According to r²SCAN, TmCuSn (space group P63/mmc) has a spectral width of the hyperbolic regime of 0.21 eV and a mean imaginary part of the interband dielectric function from 800 to 2500 nm of 30.
According to r²SCAN, Mo3W6Nb2 (space group C2/m) has a spectral width of the hyperbolic regime of 0.00 eV and a mean imaginary part of the interband dielectric function from 800 to 2500 nm of 41.
According to r²SCAN, Al2CuLa8 (space group C2/m) has a spectral width of the hyperbolic regime of 0.00 eV and a mean imaginary part of the interband dielectric function from 800 to 2500 nm of 53.
At the r²SCAN level, Sn2Au3 (space group P-3m1) shows a spectral width of the hyperbolic regime of 0.00 eV and a mean imaginary part of the interband dielectric function from 800 to 2500 nm of 48.